DFT results

O8 Ti5 Zr1 in Cmmm, orthorhombic by DFT (r2SCAN) => atomic volume 10.4 A^3/atom
Bi1 Ge1 Pd1 in C2/m, monoclinic by DFT (PBEsol) => atomic volume 21.8 A^3/atom
CuAl2Se3I in Cm by hybrid DFT (HSE06) => atomic volume 25.7 A^3/atom
SrTiF6 in R-3m by PET-MAD-S 1.6 (machine-learned potential) => atomic volume 12.9 A^3/atom